| formula | symmetry | method | remark | result |
|---|---|---|---|---|
| murdochite-type MnNi6O8 | Fm-3m | Boltzmann equation in r2SCAN+U | without scattering by spins | r2SCAN+U Boltzmann-transport phonon thermal conductivity anisotropy factor (highest/lowest direction) at T = 300 K 1.00; smallest eigenvalue of the κ_lat tensor (r2SCAN+U, T = 300 K) 16.7 W/m·K; directionally averaged κL at 300 K (BTE, r2SCAN+U) 16.74 W/m·K |
| orthorhombic magnesium cobalt vanadium oxide (Mg2CoV2O8) | Cmce | Boltzmann equation in r2SCAN+U | without scattering by spins | r2SCAN+U Boltzmann-transport phonon thermal conductivity anisotropy factor (highest/lowest direction) at T = 300 K 1.17; lowest directional κL at 300 K (r2SCAN+U, phonon BTE) 7.16 W/m·K; average κ_lat (r2SCAN+U, 300 K) 7.90 W/m·K |
| LaFe3(BO3)4 | R32 | Boltzmann equation in r2SCAN+U | without scattering by spins | r2SCAN+U Boltzmann-transport phonon thermal conductivity anisotropy factor (highest/lowest direction) at T = 300 K 1.01; lowest directional κL at 300 K (r2SCAN+U, phonon BTE) 4.06 W/m·K; average κ_lat (r2SCAN+U, 300 K) 4.09 W/m·K |
| tetragonal calcium manganese titanium oxide (CaMnTi2O6) | P4_2mc | Boltzmann equation in r2SCAN+U | without scattering by spins | r2SCAN+U Boltzmann-transport phonon thermal conductivity anisotropy factor (highest/lowest direction) at T = 300 K 1.19; lowest directional κL at 300 K (r2SCAN+U, phonon BTE) 3.29 W/m·K; directionally averaged κL at 300 K (BTE, r2SCAN+U) 3.71 W/m·K; κl,avg at T = 300 K and grain size d = 50 nm from r²SCAN+U 2.8 W/m·K |
| monoclinic nickel(II) metaphosphate | C2/c | Boltzmann equation in r2SCAN+U | without scattering by spins | r2SCAN+U Boltzmann-transport phonon thermal conductivity anisotropy factor (highest/lowest direction) at T = 300 K 1.33; lowest directional κL at 300 K (r2SCAN+U, phonon BTE) 2.10 W/m·K; directionally averaged κL at 300 K (BTE, r2SCAN+U) 2.43 W/m·K; κl,avg at T = 300 K and grain size d = 20 nm from r²SCAN+U 1.47 W/m·K |
| cubic strontium manganese trioxide | Pm-3m | Boltzmann equation in r2SCAN+U | without scattering by spins | r2SCAN+U Boltzmann-transport phonon thermal conductivity anisotropy factor (highest/lowest direction) at T = 300 K 1.00; lowest directional κL at 300 K (r2SCAN+U, phonon BTE) 8.24 W/m·K; average κ_lat (r2SCAN+U, 300 K) 8.20 W/m·K |
| LiNbO3-type nickel titanium trioxide | - | Boltzmann equation in r2SCAN+U | without scattering by spins | r2SCAN+U Boltzmann-transport phonon thermal conductivity anisotropy factor (highest/lowest direction) at T = 300 K 1.01; lowest directional κL at 300 K (r2SCAN+U, phonon BTE) 13.29 W/m·K; average κ_lat (r2SCAN+U, 300 K) 13.32 W/m·K |
| monoclinic O3SiV | C2/c | Boltzmann equation in r2SCAN+U | without scattering by spins | r2SCAN+U Boltzmann-transport phonon thermal conductivity anisotropy factor (highest/lowest direction) at T = 300 K 1.55; lowest directional κL at 300 K (r2SCAN+U, phonon BTE) 16.81 W/m·K; directionally averaged κL at 300 K (BTE, r2SCAN+U) 20.00 W/m·K |
| cubic magnesium molybdenum oxide (MgMo2O4) | Fd-3m | Boltzmann equation in r2SCAN+U | without scattering by spins | r2SCAN+U Boltzmann-transport phonon thermal conductivity anisotropy factor (highest/lowest direction) at T = 300 K 1.00; lowest directional κL at 300 K (r2SCAN+U, phonon BTE) 30.79 W/m·K; directionally averaged κL at 300 K (BTE, r2SCAN+U) 30.79 W/m·K |
| NiPt3O6 | Pbam | Boltzmann equation in r2SCAN+U | without scattering by spins | r2SCAN+U Boltzmann-transport phonon thermal conductivity anisotropy factor (highest/lowest direction) at T = 300 K 1.76; lowest directional κL at 300 K (r2SCAN+U, phonon BTE) 24.03 W/m·K; average κ_lat (r2SCAN+U, 300 K) 31.1 W/m·K |
| orthorhombic manganese(II) tellurite | Pnma | Boltzmann equation in r2SCAN+U | without scattering by spins | r2SCAN+U Boltzmann-transport phonon thermal conductivity anisotropy factor (highest/lowest direction) at T = 300 K 1.35; smallest eigenvalue of the κ_lat tensor (r2SCAN+U, T = 300 K) 2.06 W/m·K; directionally averaged κL at 300 K (BTE, r2SCAN+U) 2.37 W/m·K |
| monoclinic Cu2Fe2Ge4O13 | P2_1/m | Boltzmann equation in r2SCAN+U | without scattering by spins | r2SCAN+U Boltzmann-transport phonon thermal conductivity anisotropy factor (highest/lowest direction) at T = 300 K 1.39; smallest eigenvalue of the κ_lat tensor (r2SCAN+U, T = 300 K) 2.85 W/m·K; directionally averaged κL at 300 K (BTE, r2SCAN+U) 3.24 W/m·K |